When *SiFN(CH3)2 → *SiN(CH3)2 + *F on the Ni/Si-terminated NiSi(111) facet is calculated with harmonic transition-state theory on optB88-vdW//rev-vdW-DF2 (remark: the same calculation in rev-vdW-DF2 missed its lab check on barriers), the log10 kb (s⁻¹ per site, unit coverages) at 300 °C is 4.2.
We ran harmonic transition-state theory on RPBE//rev-vdW-DF2 on the decomposition of surface-bound SiI2OH to surface-bound SiI2 and OH on silicon-terminated tetragonal MoSi2(112) (remark: a pose with a barely broken bond is lower; the saddle is mainly another motion than the bond's breaking) and found that its log10 kb (s⁻¹ per site, unit coverages) at 300 °C is 8.0.
We ran harmonic transition-state theory on r2SCAN+rVV10//rev-vdW-DF2 on the ligand dissociation step Al(CH3CH(CH3)O)(CH3)2_ads → Al(CH3)2_ads + CH3CH(CH3)O_ads on the Al-terminated Al3Ti(110) slab (remark: the same calculation in rev-vdW-DF2 missed its lab check on barriers; only an estimate, as no saddle converged; a reactant or product has no intact minimum) and found that its log10 kb (s⁻¹ per site, unit coverages) at 300 °C is 10.3.
We ran harmonic transition-state theory on optB88-vdW//rev-vdW-DF2 on the reaction NH3* + I* → NH2* + HI* on the N/Ti-terminated TiN(100) surface (remark: the same calculation in rev-vdW-DF2 missed its lab check on barriers) and found that its log10 kb (s⁻¹ per site, unit coverages) at 300 °C is 12.7.
We ran harmonic transition-state theory on rev-vdW-DF2 on the Langmuir–Hinshelwood reaction AlH2* + Ti(N(CH3)2)2Cl2* → AlH2Cl* + Ti(N(CH3)2)2Cl* on the Al-terminated (110) facet of γ-phase TiAl (remark: this method missed its lab check on barriers; a bond is so stretched that an adsorbate may be little more than its pieces) and found that its log10 kb (s⁻¹ per site, unit coverages) at 300 °C is 4.6.
We ran harmonic transition-state theory on r2SCAN+rVV10//rev-vdW-DF2 on the elementary step SiH2Cl2* + * → SiHCl2* + H* on Ru(0001) (remark: the same calculation in rev-vdW-DF2 missed its lab check on barriers; it probably has a faster way to split; no saddle, as the path falls straight to the products; a reactant or product has no intact minimum) and found that its log10 kb (s⁻¹ per site, unit coverages) at 300 °C is -12.6.
When the reaction tmeda* → CH3N(CH3)CH2CHN(CH3)CH3* + H* on Co(0001) (tmeda: tetramethylethylenediamine) is calculated with harmonic transition-state theory on RPBE//rev-vdW-DF2, the log10 kb (s⁻¹ per site, unit coverages) at 300 °C is 9.1 and the base-10 logarithm of the reactive sticking coefficient at 300 °C is -14.5.
We ran harmonic transition-state theory on RPBE//rev-vdW-DF2 on TaCl4(a) → TaCl3(a) + Cl(a) on the Al-terminated (110) face of Al3Ta and found that its log10 kb (s⁻¹ per site, unit coverages) at 300 °C is 7.7.
When SiBr3I(a) → SiBr3(a) + I(a) on the Si-terminated (10-12) face of TaSi2 is calculated with harmonic transition-state theory on rev-vdW-DF2 (remark: this method missed its lab check on barriers; the surface itself rearranges), the log10 kb (s⁻¹ per site, unit coverages) at 300 °C is -2.8.
When the reaction Co(acac)3* + H* → Co(acac)2* + Hacac* on Al/Co-terminated CoAl(110) (Hacac: acetylacetone (enol), acac: acetylacetonate) is calculated with harmonic transition-state theory on RPBE//rev-vdW-DF2 (remark: DFT didn't follow the whole path), the log10 kb (s⁻¹ per site, unit coverages) at 300 °C is 5.6.
When the surface reaction hfac(ads) + CH3CH2OH(ads) → Hhfac(ads) + CH3CH2O(ads) on Rh(111) (Hhfac: hexafluoroacetylacetone (enol), hfac: hexafluoroacetylacetonate) is calculated with harmonic transition-state theory on optB88-vdW//rev-vdW-DF2 (remark: the same calculation in rev-vdW-DF2 missed its lab check on barriers), the log10 kb (s⁻¹ per site, unit coverages) at 300 °C is 10.7.
We ran harmonic transition-state theory on rev-vdW-DF2 on the reaction H2O* + O* → 2 OH* on Si-terminated NbSi2(10-12) (remark: this method missed its lab check on barriers) and found that its log10 kb (s⁻¹ per site, unit coverages) at 300 °C is 7.2.
When the bimolecular surface reaction of Al(CH3)3 and MoF6 adsorbates to Al(CH3)3F and MoF5 adsorbates on the (321) face of molybdenum is calculated with harmonic transition-state theory on r2SCAN+rVV10//rev-vdW-DF2 (remark: the same calculation in rev-vdW-DF2 missed its lab check on barriers; a bond is so stretched that an adsorbate may be little more than its pieces; only an estimate, as no saddle converged; a reactant or product has no intact minimum), the log10 kb (s⁻¹ per site, unit coverages) at 300 °C is -0.9.
We ran harmonic transition-state theory on RPBE//rev-vdW-DF2 on the step in which adsorbed IrH(CO)4 and adsorbed O react to give adsorbed IrH(CO)3 and adsorbed CO2 on Ir(111) (remark: only an estimate, as no saddle converged; a reactant or product has no intact minimum) and found that its log10 kb (s⁻¹ per site, unit coverages) at 300 °C is 0.7.
We ran harmonic transition-state theory on r2SCAN+rVV10//rev-vdW-DF2 on the TiSi(210) surface reaction SiBrI2* → SiI2* + Br* (Si-terminated slab, cell edges b < c < a) (remark: the same calculation in rev-vdW-DF2 missed its lab check on barriers; a bond is so stretched that an adsorbate may be little more than its pieces; no saddle was found on the path) and found that its log10 kb (s⁻¹ per site, unit coverages) at 300 °C is 10.4.
We ran harmonic transition-state theory on optB88-vdW//rev-vdW-DF2 on CH3C* dissociation to CH3* + C* over the Si-terminated C54-TiSi2(111) slab (remark: the same calculation in rev-vdW-DF2 missed its lab check on barriers; the surface itself rearranges) and found that its log10 kb (s⁻¹ per site, unit coverages) at 300 °C is 1.5.